First-principles data

We ran DFT (r2SCAN) on AlIn3PAs3 (No. 8) and found that its density is 6.133 g/cm³, its mean distance to the nearest neighbour is 2.680 Å, its lattice constant a is 13.05 Å, its lattice constant b is 3.906 Å, its lattice constant c is 6.761 Å and its β of the conventional cell is 99.84 °.
We ran PBEsol+SOC on Hf3ZnAl3Si2 (No. 189) and found that its density of states within about 0.2 eV of the Fermi level is 0.523 states/eV per atom.
When zinc blende GaBi is calculated with DFT (PBEsol), the density of states within about 0.4 eV of the Fermi level is 0.120 states/eV per atom, the shear modulus (Hill average) is 21.49 GPa, the Young's modulus (Hill average) is 55.09 GPa, the elastic constant C11 is 61.14 GPa, the elastic constant C12 is 32.59 GPa and the elastic constant C44 is 28.26 GPa.
We ran hybrid DFT (HSE06) on Zn2SnSiO6 (No. 146) (+1.2% biaxial strain in the (11-20) plane) and found that its calculated band gap is 3.85 eV.
We ran DFT (r2SCAN) on Li2O (No. 225) (+2.4% uniaxial strain along [110], other dimensions held) and found that its calculated smallest direct gap is 6.117 eV.
We ran MN15-L on Mg3BeS2Se2 (R3m) and found that its mean electron mass is 0.43 m_e.
When LiAuTe2 (No. 156) is calculated with DFT (PBEsol), the energy of formation is -0.15 eV/atom.
We ran DFT-LDA on Li2PbGeS4 (No. 121) (+1.2% uniaxial strain along [001]) and found that its energy relative to the unstrained cell is 0.394 meV/atom and its uniaxial stress, positive in tension is 0.521 GPa.